Calculated properties

| Compound | Space group | System | Method | Result |
|---|---|---|---|---|
| monoclinic Al2 Ga3 N3 P2 | Cm | - | r2SCAN meta-GGA | computed E$_{g}$^dir 0.630 eV |
| triclinic CH$_{8}$N$_{4}$O$_{4}$Se | P$\bar{1}$ | - | HSE06+D3(BJ) | computed E$_{g}$^dir 6.108 eV |
| cubic zinc fluorotitanate (ZnTiF$_{6}$) | Fm$\bar{3}$m | at p = 12 GPa | HSE06 hybrid DFT | computed E$_{g}$^dir 6.548 eV |
| tetragonal calcium zirconium nitride CaZrN$_{2}$ | P4/nmm | - | HSE06 hybrid DFT | computed E$_{g}$^dir 2.592 eV; median optical transition energy E$_{med}$ 7.099 eV |